Calculated properties

When ScP₂ in P2₁/c, monoclinic (compare: mixture) is calculated with GGA-PBEsol, the band gap calculated with the PBEsol functional is 0.00 eV. We ran GGA-PBEsol on Mn2CuGa in P4/nmm (compare: mixture) and found that its band gap calculated with the PBEsol functional is 0.00 eV. We ran GGA-PBEsol on TiCoB in P-62m, hexagonal (compare: mixture) and found that its band gap calculated with the PBEsol functional is 0.00 eV. We ran GGA-PBEsol on YAuSn in P63mc (compare: structure) and found that its band gap calculated with the PBEsol functional is 0.00 eV. When BaSrZr2O6 in Imm2 (compare: mixture) is calculated with GGA-PBEsol, the band gap calculated with the PBEsol functional is 3.51 eV. When La₂MgSb₄ in P-4m2, tetragonal (compare: elements) is calculated with GGA-PBEsol, the band gap calculated with the PBEsol functional is 0.00 eV. When YAc₃Te₆ in R-3c, rhombohedral (compare: mixture) is calculated with GGA-PBEsol, the band gap calculated with the PBEsol functional is 0.90 eV. We ran GGA-PBEsol on (PH₄)(HF₂) in P-42₁m, tetragonal (compare: mixture) and found that its band gap calculated with the PBEsol functional is 6.06 eV. We ran GGA-PBEsol on KNiBr3 in P63/mmc (compare: mixture) and found that its band gap calculated with the PBEsol functional is 0.84 eV.